Simulation summary

[PBEsol] Au2Nb3S6Te (P-62m) (remark: doubtful): nearest-neighbor distance averaged over all atoms = 2.427 angstrom, average of the 2 shortest interatomic distances from the Au site = 2.403 angstrom